First-principles data

Q: What does DFT-PBEsol give for TiMoN$_2$ (space group P6$_3$/mmc) (at p = 4 GPa)?
A: The relative volume variation is -1.177 %.